Al4Se3STe2 (Cm)
functional: r²SCAN
bulk modulus B_0: 28 GPa

Cr8Ru5, (10-11) film, roughly 8 Å in thickness, outermost Cr sites occupied by Mo
functional: HSE
density of electronic states g(E) within roughly 0.2 eV on either side of the Fermi level: 0.682 states/eV per atom

ordered In0.5Al0.5As (P3m1)
functional: evGW0@r2SCAN
calculated lowest direct band-gap energy E_dir: 1.535 eV

Nb4Cu3 (Cmmm), Ta substituting for Nb (15-fold site), 1 in 16
functional: HSE
density of electronic states g(E) within roughly 0.4 eV on either side of the Fermi level: 0.685 states/eV per atom